First-principles data

strontium carbonate (001) on a nickel phosphorus trisulfide (001) substrate was studied in r²SCAN+rVV10 with HSE06 band edges, where its valence offset (film less substrate) equals 0.801 eV and its conduction offset (film less substrate) equals 4.21 eV. a film of calcium telluride (100) on silver iodide (110) was studied in r²SCAN+rVV10, where its work of separation equals 0.456 J/m², its shortest distance across equals 2.75 Å and its interface dipole equals -0.899 eV. Within r²SCAN+rVV10, Pnma SrHfO3(010) on P-4m2 InGaAs2(001) [zincblende (100)] is found to have a work of separation of 1.33 J/m², a shortest distance across of 1.87 Å and an interface dipole of -1.01 eV. Within r²SCAN+rVV10, a film of potassium chloride (110) on tin selenide (100) (Pnma) is found to have a work of separation of 0.267 J/m², a shortest distance across of 3.31 Å and an interface dipole of -0.251 eV. a film of NdPt2(110) on indium fluoride (01-12) was studied in r²SCAN+rVV10 with HSE06 band edges (remark: this method failed a lab check: a barrier's change between two metals on one substrate; 4f levels left out), where its electron barrier equals 0.0136 eV and its hole barrier equals 6.42 eV. Ta(110) on Zr-ended SrZrO3(010) (orthorhombic perovskite structure) was studied in r²SCAN+rVV10, where its spacing equals 2.22 Å. Within r²SCAN+rVV10 with HSE06 band edges, Fm-3m RbCl(100) on Fm-3m LiH(100) is found to have a valence offset (film less substrate) of -1.96 eV and a conduction offset (film less substrate) of 0.365 eV. the amorphous alumina/IrSr interface was studied in r²SCAN (remark: a learned potential made the glass), where its work function of the parted electrode equals 2.48 eV and its unrelaxed work of separation equals 1.64 J/m². a film of silicon ditelluride (01-11) on lithium selenide (111), coincidence cell 2 was studied in r²SCAN+rVV10 (remark: this method failed a lab check: work of separation), where its work of separation equals 0.201 J/m². Within r²SCAN+rVV10 with HSE06 band edges, strontium hafnate (010) on a germanium(100) substrate is found to have a valence offset (film less substrate) of -3.52 eV and a conduction offset (film less substrate) of 1.55 eV. When the interface of SrHfO3 with Ge is measured, the valence band offset is 3.27 eV (Ge's edge is the higher). Within r²SCAN+rVV10, R-3 Y6WO12(10-11) on P21/m HfSe3(001) is found to have a work of separation of 0.405 J/m², a shortest distance across of 2.86 Å and an interface dipole of 0.121 eV. ordered Mg0.5Zn0.5Be3O4 (I-4m2) was studied in PBE0, where its band gap by PBE0 equals 7.55 eV. a film of KPrS2(0001) on molybdenum diselenide (0001) was studied in r²SCAN+rVV10, where its work of separation equals 0.213 J/m², its shortest distance across equals 3.29 Å and its interface dipole equals -1.45 eV. Pnma NaMgF3(001) on P42/mnm MgF2(100) was studied in r²SCAN+rVV10, where its work of separation equals 1.19 J/m², its shortest distance across equals 1.95 Å and its interface dipole equals -1.48 eV. Within r²SCAN+rVV10, BeB12N2 (C2/c) (partner: Ag(001)) is found to have a work of adhesion to Ag(001) by r2SCAN+rVV10 of 2.62 J/m². Within GW (G0W0@r²SCAN), ordered ZnTe0.25S0.75 (I-42m) (start: r²SCAN) is found to have a computed band gap of 2.99 eV. Within r²SCAN+rVV10, titanium(0001) deposited on Sr-terminated strontium hafnate (010) (remark: this method failed a lab check: a work of adhesion's change between two substrates) is found to have a work of separation of 1.82 J/m², a work of adhesion (at most twice the metal's surface energy) of 1.82 J/m² and a contact angle of 104 degrees. Within r²SCAN+rVV10, a film of tungsten mononitride (10-10) on lithium antimonide (100) (remark: this method failed a lab check: work of separation) is found to have a work of separation of 0.881 J/m². Within r²SCAN+rVV10 with HSE06 band edges, magnesium bromide (0001) on an AlInP2(112) [zincblende (110)] substrate is found to have a valence offset (film less substrate) of -2.13 eV and a conduction offset (film less substrate) of 1.14 eV. Within r²SCAN+rVV10, a film of cubic cadmium selenide (100) on lead sulfide (100), coincidence cell 2 is found to have a work of separation of 0.605 J/m², a shortest distance across of 2.62 Å and an interface dipole of 0.608 eV. a tungsten disulfide/platinum diselenide van der Waals heterostructure was studied in HSE06 with r²SCAN's spin-orbit shift, where its computed lower sheet's gap equals 1.74 eV and its computed upper sheet's gap equals 2.04 eV. a film of cesium fluoride (100) on Ba5Ta4O15(0001) was studied in r²SCAN+rVV10, where its work of separation equals 0.660 J/m², its shortest distance across equals 2.58 Å and its interface dipole equals -0.563 eV. a ruthenium dioxide/silicon(111) Schottky junction was studied in r²SCAN, where its interface energy equals -5.35 J/m². Within r²SCAN+rVV10 with HSE06 band edges, barium oxide (100) on a RbLaO2(10-14) substrate is found to have a valence offset (film less substrate) of 0.614 eV and a conduction offset (film less substrate) of -0.905 eV.